First-principles data

At the LDA level, the (100) face of Mo2Re (Fmmm, orthorhombic) (film thickness 4.7 Å) (remark: doubtful: it includes the strain energy of another functional's geometry) shows a specific surface energy of 3.86 J/m2.

According to BLYP, the (110) surface of AlN (F-43m) (6.2 Å film) (remark: doubtful: it includes the strain energy of another functional's geometry) has a specific surface energy of 2.25 J/m2.

At the GGA-PBEsol level, the (001) face of BaLa2HfO6 (P21/c, monoclinic) (film thickness 13.1 Å) shows a specific surface energy of 1.11 J/m2.

According to GGA-PBEsol, the (001) face of NaSb (P21/c, monoclinic) (film thickness 16.4 Å) has a specific surface energy of 0.23 J/m2.

According to GGA-PBEsol, the (100) surface of PaSb2 (P4/nmm) (6.4 Å film) has a specific surface energy of 1.24 J/m2.

At the PET-OMAD-S (machine-learned potential) level, the (11-20) face of Ag2GaSn (P-6m2, hexagonal) (film thickness 4.8 Å) shows a specific surface energy of 0.64 J/m2.

At the PET-MAD-S 1.6 (machine-learned potential) level, the (110) face of bcc Li (film thickness 7.3 Å) shows a specific surface energy of 0.49 J/m2.

According to PET-OMAD-S+D3(BJ) (machine-learned potential), the (11-20) face of Mg3ZnO4 (R-3m, rhombohedral) (film thickness 6.0 Å) has a specific surface energy of 2.58 J/m2.